{"formula": "HfCl4 on an otherwise clean Ta(110) surface", "case": "coverage 0.81 × 10¹⁴ cm⁻², molecular state", "xc": "rev-vdW-DF2", "remark": "the same calculation in r2SCAN+rVV10 missed its lab check; partly dissociated, with a bond stretched by over 18%", "ΔE_ads (negative means binding) [eV]": -2.89}